Calculated properties

Task: estimate the r2SCAN with HSE06 band edges result for Pb on Sc's site in ScAl7N8 (Cm) (an ordered alloy, in the growth that favours it most, with chemical potentials relative to the elements of 0 eV for Pb and -3.33 eV for Sc) (remark: the host itself is unstable; the chemical potentials are unsure; not checked against measurements).
Answer: defect formation energy at the valence band maximum (q = +1) 0.14 eV, defect formation energy at the valence band maximum (q = 0) 3.84 eV, defect formation energy at the valence band maximum (q = -1) 7.73 eV, defect formation energy at the valence band maximum (q = -2) 13.62 eV and formation energy for EF in the middle of the band gap 2.81 eV